{"formula": "hexagonal LuPtP", "sg": "P-6m2, #187", "case": "same cell size and shape as YPtP", "xc": "r2SCAN+SOC", "density of states within about 0.2 eV of the Fermi level [states/eV per atom]": 0.337, "mean Fermi velocity [10⁵ m/s]": 6.359}
{"formula": "cubic Cu7In", "sg": "Fm-3m, #225", "xc": "LDA", "density of states within about 0.2 eV of the Fermi level [states/eV per atom]": 0.232}
{"formula": "BaCuGe2", "sg": "R-3m", "xc": "r2SCAN", "remark": "doubtful: the average over energy may be far from the value at the Fermi level itself, and can even change the other way", "density of states within about 0.2 eV of the Fermi level [states/eV per atom]": 0.314}
{"formula": "orthorhombic NiZnGa", "sg": "Imma, #74", "xc": "PBEsol", "density of states within about 0.2 eV of the Fermi level [states/eV per atom]": 0.357, "shear modulus (Hill average) [GPa]": 56.71, "Young's modulus (Hill average) [GPa]": 146.9, "Poisson's ratio (Hill average)": 0.295, "longitudinal speed of sound in a polycrystal [km/s]": 5.158, "transverse speed of sound in a polycrystal [km/s]": 2.780}
{"formula": "SrZn2GaSi", "sg": "I4mm", "case": "+1.6% uniaxial strain along [100]", "xc": "r2SCAN+D4", "density of states within about 0.2 eV of the Fermi level [states/eV per atom]": 0.236, "energy relative to the unstrained cell [meV/atom]": 1.615, "uniaxial stress, positive in tension [GPa]": 1.772}
{"formula": "orthorhombic TaVGa2", "sg": "Amm2, #38", "xc": "PBEsol", "density of states within about 0.2 eV of the Fermi level [states/eV per atom]": 0.366, "mean Fermi velocity [10⁵ m/s]": 3.543, "shear modulus (Hill average) [GPa]": 52.15, "Young's modulus (Hill average) [GPa]": 141.7, "Poisson's ratio (Hill average)": 0.359, "longitudinal speed of sound in a polycrystal [km/s]": 4.813}
{"formula": "In3GaAs2Sb2", "sg": "C2/m", "xc": "r2SCAN-L", "density of states within about 0.2 eV of the Fermi level [states/eV per atom]": 0.539}
{"formula": "hexagonal Ag3Cu", "sg": "P6_3/mmc, #194", "xc": "r2SCAN+rVV10", "density of states within about 0.2 eV of the Fermi level [states/eV per atom]": 0.291}